| compound | system | theory | remark | iridium 4f7/2 electron binding energy below the Fermi level after calibration against a single experimental peak [eV] | binding energy offset of the iridium 4f7/2 photoemission peak from the substrate's own peak [eV] | initial-state contribution to the Ir 4f7/2 core-level shift relative to the substrate peak [eV] | final-state (screening) contribution to the Ir 4f7/2 binding energy shift from the substrate line [eV] |
|---|---|---|---|---|---|---|---|
| adsorbate-free Ir(111) | surface Ir atom (bonded to 9 Ir, and to C and Co of the adsorbate; 0.2 Å above the adsorbate-free surface's top heavy atom) beside intact adsorbed CoCp2, coverage 0.98 per nm² | r2SCAN ΔSCF on r2SCAN+rVV10 geometries | its lab check passed, but had no case like this; partly dissociated, with a bond stretched by over 18% | 60.52 | -0.29 | -0.39 | 0.10 |